Calculated properties

When Pb_Al (site 2 of 2) in indium gallium aluminum antimonide (InGaAlSb3) (Pm, no. 6) (substitution level 1/4) is calculated with r²SCAN+rVV10, the substitution energy is 1.15 eV. We ran MACE-MPA-0 (machine-learned potential) on B_N (next to 4 Ti and 2 Zr) in hafnium zirconium titanium nitride (HfZr2Ti3N6) (P2/m, no. 10) (substitution level 1/12) and found that its substitution energy is 1.54 eV.